Simulation summary

## Cu7Ga3Li2 [#139]
anisotropic Eliashberg theory in PBEsol results
superconducting critical temperature Tc (anisotropic Migdal–Eliashberg): 0.1 K

## ZrTiN2 [R-3m]
anisotropic Eliashberg theory in PBEsol results
superconducting critical temperature Tc (anisotropic Migdal–Eliashberg): 8.9 K

## LaNbSi3 [I4mm]
anisotropic Eliashberg theory in PBEsol results
superconducting critical temperature Tc (anisotropic Migdal–Eliashberg): 4.8 K

## Ge2Y3 [#127]
anisotropic Eliashberg theory in PBEsol results
superconducting critical temperature Tc (anisotropic Migdal–Eliashberg): 3.9 K

## Sc2ZrN3 [Immm]
anisotropic Eliashberg theory in PBEsol results
superconducting critical temperature Tc (anisotropic Migdal–Eliashberg): 0.2 K

## HfSiSe [P4/nmm]
anisotropic Eliashberg theory in PBEsol results
remark: relaxed again to a c axis 11% shorter than its try's
superconducting critical temperature Tc (anisotropic Migdal–Eliashberg): 0.0 K

## N4TiZr3 [#166]
anisotropic Eliashberg theory in PBEsol results
superconducting critical temperature Tc (anisotropic Migdal–Eliashberg): 8.9 K

## Ca3CuSr [#11]
anisotropic Eliashberg theory in PBEsol results
superconducting critical temperature Tc (anisotropic Migdal–Eliashberg): 0.0 K

## MgNi6ZnN2 [Fm-3m]
anisotropic Eliashberg theory in PBEsol results
superconducting critical temperature Tc (anisotropic Migdal–Eliashberg): 13.1 K

## Cu5Ti [#216]
anisotropic Eliashberg theory in PBEsol results
superconducting critical temperature Tc (anisotropic Migdal–Eliashberg): 8.8 K